First-principles data

At the harmonic transition-state theory on optB88-vdW//rev-vdW-DF2 level, the reaction N2O* → N2* + O* on Mo(110) precovered with 2.3 acac per nm² (1.75 nm² cell, acac: acetylacetonate) (remark: the same calculation in rev-vdW-DF2 missed its lab check on clean surfaces' barriers; the layer rearranges into a higher form than its reference, and a lower one may exist; the layer has a lower arrangement that the search missed) shows a log10(k_rev/s⁻¹) at 300 °C, per site at unit coverages of -10.9.
At the DD-RSH-CAM level, substitutional Rh on the Ge site (Rh_Ge) in ordered GeSe0.75S0.25 (space group P-1, triclinic) (ordered alloy, Wyckoff position 2i with 1 S and 2 Se neighbors at an average distance of 2.53 Å) shows a shortest Rh–Ge separation, defect charge -2 of 2.43 angstrom, an off-center distance of the Rh dopant, charge state -2 of 0.95 angstrom, a shortest Rh–Ge separation, defect charge -3 of 2.39 angstrom and an off-center distance of the Rh dopant, charge state -3 of 0.95 angstrom.
At the rev-vdW-DF2 level, the reaction H2O2* → 2 OH* on Rh(111) precovered with 1.9 (Cp) per nm² (1.57 nm² cell) (remark: this method missed its lab check on clean surfaces' barriers) shows an activation energy (E_a) relative to the adsorbed reactant state of 0.02 eV and a reverse barrier referenced to the products adsorbed separately of 2.77 eV.
At the r2SCAN level, dissolved Rh in NiSi (space group Pnma) (rich limits set by the pure elements or spontaneous vacancies, ignoring other compounds) (remark: not checked against measurements) shows an equilibrium activation energy for diffusion by the interstitial mechanism, relative to its most stable site (Ni-rich limit) of 3.58 eV and an equilibrium activation energy for diffusion by the interstitial mechanism, relative to its most stable site (Si-rich limit) of 4.53 eV.
According to r²SCAN+rVV10, Mg-Hf co-doped h-BN-like GaN (8.33% Mg, 8.33% Hf of cation sites), constrained to be planar (+2% biaxial strain relative to the wurtzite phase's (0001) plane, one Ga40Mg4Hf4N48 SQS cell) (remark: not checked against measurements) has an energy relative to the wurtzite film of 342.4 meV per formula unit.
According to PBEsol ΔSCF on r²SCAN+rVV10 geometries, a surface O atom (bonded to Ti, and to Si of the adsorbate; 0.4 Å above the adsorbate-free surface's top heavy atom) beside reacted SiH2I2 (split into H2ISi (on O) and I (on Ti)) on hydroxylated anatase TiO2(001) slab with 4.7 terminally bound OH per nm² of surface (areal coverage of 0.78 per square nanometer) (remark: its lab check passed, but had no case like this; the real surface's full reconstruction is left out; other products may be lower) has an O 1s BE (vs. E_vac of the adsorbate-free surface, one-point calibration to experiment) of 536.13 eV and an O 1s binding energy shift relative to the substrate peak of 0.44 eV.
At the r²SCAN+rVV10 level, a free-standing (010) film of 6 cation layers cut from antipolar orthorhombic (Pbca) ZrO2 (indexed on a 10.1 × 5.3 × 5.1 Å cell, with 2 HF taken up on each face per 51 Å² cell) (remark: not checked against measurements; sensitive to the arrangement of H; the k-mesh can miss a band edge) shows an ionization energy averaged over both surfaces of 7.69 eV, an average electron affinity (EA) of the top and bottom surfaces of 3.42 eV and a theoretical band gap (counting any surface states) of 4.27 eV.
According to LAK on r²SCAN geometries, an O atom (bonded to 3 Ga at 1.86 to 1.90 Å) in amorphous Ga2O3 (a-Ga2O3) (quenched structure 5, no defects) (remark: such values missed their lab check; a learned potential made the glass) has a ¹⁷O quadrupole coupling C_Q (eQV_zz/h) of 6.45 MHz.
According to transition-state theory on r²SCAN+rVV10, the reaction La-O + H2S → La-SH + H-O of one molecule with one La-O bond in amorphous La2Si2O7 (at one 2.41 Å bond picked for a low transition state, with the attacked La bonded to 7 O, and the leaving O to 1 Si and 2 La at angles of 97° and 121° to the bond) (remark: not checked against measurements; a learned potential made the glass; other bonds change too; includes the molecule's move from another atom, where it may react more easily; the attacked bond doesn't fully break; no tunnelling or back reaction) has a base-10 logarithm of the ZPE-inclusive rate prefactor in s⁻¹ at 25 °C of 13.6, a base-10 logarithm of the ZPE-inclusive rate prefactor in s⁻¹ at 400 °C of 13.0 and a base-10 logarithm of the ZPE-inclusive rate prefactor in s⁻¹ at 900 °C of 12.8.
According to r²SCAN on HSE06 geometries, substitutional Ca on the Al site (Ca_Al) in alpha-Al2O3 (charge 0, spin 1/2, about C1 symmetry, nucleus: Al with 6 O at 1.84 to 2.00 Å, 1.87 Å from the atom with the most spin) (remark: the isotropic part lacks core polarization) has an isotropic hyperfine parameter a for ²⁷Al of -11.9 MHz and a b(²⁷Al) = (A_∥ − A_iso)/2 of 0.82 MHz.
At the LAK on r²SCAN geometries level, an O atom (bonded to 2 In and 2 Zn; 3.89 Å from the defect) at an O vacancy holding one H (charge +1; as H on metal; the missing O was bonded to 3 In and 1 Zn; nearest metals In at 2.1 Å, In at 2.2 Å, In at 2.5 Å, Zn at 2.7 Å and In at 3.6 Å) in amorphous In-Zn oxide (In:Zn = 2:1) (remark: such values missed their lab check; a learned potential made the glass; includes a lasting rearrangement of the glass) shows a ¹⁷O quadrupole coupling C_Q (eQV_zz/h) of -1.03 MHz.
At the r²SCAN ΔSCF level, a Si atom (bonded to 3 O at 1.63 to 1.66 Å and 1 Si at 2.51 Å; 1.4 Å from the defect's centre; 4.8 Å into the amorphous SiO2 from the electrode's outer plane) at an O vacancy (3.8 Å into the amorphous SiO2 from the electrode's outer plane) in a stack of Ru(0001)–amorphous SiO2–Ru(0001) junction with O added at an areal density of 1.1 nm⁻² (remark: atoms' shifts narrowly missed their lab check; one small model of the interface; the oxide's binding energies are probably too high) shows a Si 2p XPS peak position in binding energy (E_F = 0, calibrated to one measured peak) of 102.55 eV.
At the DD-r²SCAN level, a Cu–Sc defect pair (Cu_i–Sc_Hf) in monoclinic HfO2 (space group P2_1/c, monoclinic) (most stable configuration of each charge state) (remark: not checked against measurements) shows a ΔV_rel (q = +2, E_F = E_V) of 5.5 Å³, a relaxation volume in charge state +2 with the Fermi level at the conduction band minimum of 8.0 Å³, a strain derivative of the defect formation energy, dE_f/dε, for biaxial tension in the (001) plane, q = +2, E_F at the VBM of -113 meV/% and a dE_f/dε (uniaxial stress ∥ [100], tensile ε > 0, q = +2, E_F = E_VBM) of -45 meV/%.
At the LAK on r²SCAN geometries level, a Zn atom (bonded to 5 O; 3.72 Å from the defect) at interstitial H (charge -1; as H on metal; nearest metals Zn at 1.6 Å, Zn at 1.8 Å, Zn at 2.2 Å, Zn at 3.3 Å and Zn at 3.3 Å) in amorphous ternary oxide containing indium and zinc in a mole ratio of 1 to 5 (remark: such values missed their lab check; a learned potential made the glass; usually not the lowest form at this charge; includes a lasting rearrangement of the glass) shows an electric quadrupole interaction constant C_Q(⁶⁷Zn) of 10.1 MHz.
At the PBEsol on HSE06 geometries level, a Ti–Mg defect pair (Ti_Si–Mg_Si) in β-Si3N4 (charge -1, spin 1/2, about C1 symmetry, nucleus: Si with 4 N at 1.72 to 1.74 Å, 1.74 Å from the atom with the most spin, the lower in isotropic coupling's size of 2 such) (remark: the isotropic part lacks core polarization) shows an isotropic hyperfine constant a(²⁹Si) of 19.0 MHz and an anisotropic part b of the silicon-29 hyperfine interaction (where A∥ = a + 2b) of 0.45 MHz.
According to PBEsol, wurtzite GaN with Be on 4.17% of the cation sites and Si on 4.17% of the cation sites (stress-free, one quasi-random Ga44Be2Si2N48 cell, lowest unconstrained path found for polarization reversal in 48 formula units) (remark: not checked against measurements) has an activation barrier for ferroelectric switching of 111.0 meV per formula unit.
At the TASK level, the (V_O + H) complex near the SiO2/4H-SiC interface, polar faces (depth 3.1 Å in a-SiO2 from interface 1, on Si-face 4H-SiC (0001)) (remark: one site in one model; shallow levels aren't counted) shows a trap charge state in equilibrium with E_F at E_v of 4H-SiC of 1 e and a stable charge state at the CBM of 4H-SiC of 0.00 e.
At the rev-vdW-DF2 level, HfHNF adsorbed on Hf/N-terminated HfN(100) shows a sum of net atomic Bader charges over the adsorbate of -0.92 e, a ΔΦ upon adsorption (1 adsorbate per 1.03 nm²) of 0.36 eV and a highest harmonic wavenumber of the adsorbate of 1320 1/cm.
According to RPBE on rescaled r²SCAN geometries, a freestanding 0.74 nm (010) film of Ni2Si (space group Pnma, orthorhombic) (at 300 K, for charge transport in the [001] direction in a slab of 4 atomic planes) (remark: not checked against measurements) has a Sharvin conductance per width G_Sh/W at a Fermi-level offset of -0.2 eV of 4.90 G₀/nm, a Sharvin conductance per width G_Sh/W at a Fermi-level offset of -0.1 eV of 4.64 G₀/nm, a Sharvin conductance per width G_Sh/W at a Fermi-level offset of +0.1 eV of 6.77 G₀/nm and a Sharvin conductance per width G_Sh/W at a Fermi-level offset of +0.2 eV of 6.77 G₀/nm.
According to B2GP-PLYP-D3(BJ)//ωB97X-D3(BJ), the gas-phase dissociative electron attachment e⁻ + CrO2(OH)(OtBu) → CrO2(OH)⁻ + OtBu (remark: not checked against measurements; the double hybrid and the other functionals disagree) has a thermodynamic threshold energy at 0 K of 2.25 eV.
According to r²SCAN ΔSCF, a random atom in amorphous In-Ga-Zn oxide (In:Ga:Zn = 2:1:2) (defect-free) (remark: not checked against measurements; a learned potential made the glass) has an average In 3d chemical shift from the mean indium binding energy in the defect-free film (14 sites) of 0.06 eV, an In 3d BE shift vs. the defect-free film's In mean (lowest of 14 sites) of -0.40 eV, a maximum ΔE_B(In 3d) over 14 sites, referenced to the mean for In in the defect-free film of 0.46 eV, a site-to-site variation (1σ) in the In 3d core-level shift across 14 sites of 0.24 eV, a ΔE_B(In 3d) relative to the In average in the defect-free film (mean of the 8 sites coordinated to 5 O) of -0.03 eV and a ΔE_B(In 3d) relative to the In average in the defect-free film (mean of the 4 sites coordinated to 6 O) of 0.10 eV.
At the HSE06 ΔSCF on r²SCAN+rVV10 geometries level, a C atom (in C6H18HfN3; bonded to 3 H and N; one of 6 alike) of the adsorbed product of the step Hf(NMe2)4 → Hf(NMe2)3* + NMe2* on pristine (0001) facet of hexagonal-phase La2O3 (areal coverage of 0.83 per square nanometer) (remark: not checked against measurements; the product may have lower forms; a little less sure, as it converged slowly) shows a C 1s binding-energy shift relative to gas-phase Hf(NMe2)4 (C bonded to 3 H and N), averaged over 8 atoms of this kind of -1.30 eV.
According to HSE06, a K–Ga defect pair (K_i–Ga_Si) in alpha-quartz SiO2 (charge +1, spin 1/2, about C1 symmetry, nucleus: Si with 4 O at 1.59 to 1.69 Å, 1.69 Å from the atom with the most spin) (remark: HSE06, which gave the structure, may spread the hole too far; the isotropic part lacks core polarization) has a ²⁹Si A-tensor principal component of least magnitude of 24.7 MHz, an intermediate-magnitude principal value of the ²⁹Si hyperfine tensor of 26.8 MHz and a ²⁹Si A-tensor eigenvalue of greatest magnitude of 27.2 MHz.
According to r2SCAN, substitutional C on the Al site (C_Al) in wurtzite AlN (net spin moment: 1 μB for charge -2, 0 μB for charge -3, metastable defect configuration for charge -3) (remark: it has rearranged away from the named sites; one charge is never the lowest (negative U); this method missed its lab check) has a transition level ε(2−/3−) measured from the VBM of 4.66 eV and a transition level ε(2−/3−) measured down from the CBM of 0.25 eV.
According to HSE06 on r²SCAN geometries, an O atom (bonded to 2 In and 1 Zn; 3.91 Å from the defect) at interstitial H (charge +1; as a hydroxyl; nearest metals In at 2.5 Å, Zn at 2.5 Å, In at 2.6 Å, In at 2.8 Å and In at 3.0 Å) in amorphous In-Ga-Zn oxide (In:Ga:Zn = 4:1:1) (remark: such values missed their lab check; a learned potential made the glass) has a ¹⁷O quadrupole coupling C_Q (eQV_zz/h) of 4.45 MHz.
According to rev-vdW-DF2, the reaction of adsorbed cyclo[CH(O)CH2CH2CHCHCH2CH2CH] with adsorbed O to adsorbed cyclo[CCH(O)CH2CH2CHCHCH2CH2] and OH on Ir(100) (remark: this method missed its lab check) has an activation energy E_a (reference: reactants adsorbed separately) of 0.70 eV.
At the r2SCAN level, Ca substituting for Ga at a c-type threading screw dislocation (TSD) in GaN (space group P6_3mc, hexagonal) (b = [0001], u = [0001], lowest-energy core of those found, linear defect density 1/(10.4 Å)) shows a nearest-neighbor distance of Ca at the dislocation core, charge state 0 of 2.27 angstrom, a Loewdin partial charge of the calcium atom at the dislocation core, for overall defect charge 0 of 1.85 e, a Hirshfeld magnetic moment of Ca at the dislocation core in charge state 0 of 0.02 Bohr magnetons, a distance from the dislocation core center to the most stable site, q = 0 of 2.7 angstrom and a Voronoi excess volume, before segregation, of its most favourable core site at charge 0 of 0.9 %.
At the rev-vdW-DF2 level, R-type (parallel) bilayer GaSe sliding from the AbbA BccB state to the AbbA CaaC state (-4% in-plane biaxial strain, sites labeled bottom to top, uppercase for anions and lowercase for cations) (remark: not checked against measurements; sensitive to the choice of valence shells) shows a formation energy of a shear domain wall within the FK model of 0.644 eV/nm, a tensile domain wall energy γ_DW from the Frenkel-Kontorova model of 1.079 eV/nm and a tensile domain wall thickness in the FK model of 8.07 nm.
According to r²SCAN+rVV10, the reaction SiH2Br2(g) → SiH2Br* + Br* (dissociative adsorption) at the two atoms of one dimer (bare Ge and bare Ge) on otherwise H-covered Ge(001)-2×1 (2.56 nm² cell) (remark: this method missed its lab check on barriers; a barrierless path may exist) has an activation energy with respect to the adsorbed reactant of 0.16 eV, a TS energy vs. separated reactants of -0.32 eV, a reverse reaction barrier of 1.45 eV and an energetic span of the reaction path (largest rise from any state to a later one) of 0.16 eV.
At the LAK on r²SCAN geometries level, a Zn atom (bonded to 3 O and 1 H; to 4 O without the defect; 1.80 Å from the defect) at an O vacancy with one H 2.3 Å away (charge -1; as H on metal; the missing O was bonded to 1 Ga and 3 Zn; the metals nearest to the vacant site are Zn at 1.3 Å, Ga at 1.5 Å, Zn at 2.0 Å, Zn at 2.4 Å and Zn at 3.5 Å) in amorphous ternary oxide containing gallium and zinc in a mole ratio of 1 to 5 (remark: such values missed their lab check; a learned potential made the glass; metals trap two of the electrons, and in HSE06 such forms are almost never as stable as charge +1) shows an electric quadrupole interaction constant C_Q(⁶⁷Zn) of 50.4 MHz.
According to DD-PBE0 on r²SCAN geometries, Ni interstitial in a-SiOCN with 11% H (total charge +2, E_F halfway between the band edges, sample mean over cells with the metal at each cell's lowest-energy site) (remark: not checked against measurements; the glass is a bond-switching model) has an incorporation energy relative to an isolated Ni atom of -0.45 eV.
At the ωB97M-V/SMD//B3LYP-D4 level, the third intermediate in the aqueous cleavage of the Si-O bond of SiF3-OSn(OH)3 (a cluster model of a silicate of Sn) by water (helped by H3PO4) (3 further explicit waters, etchant at 1 mol/L, associative path; at this point: adduct) shows a Si–O(leaving group) Wiberg bond index of 0.60, a central Si atomic charge (IAO) of 2.01 e and a leaving-oxygen IAO charge of -0.85 e.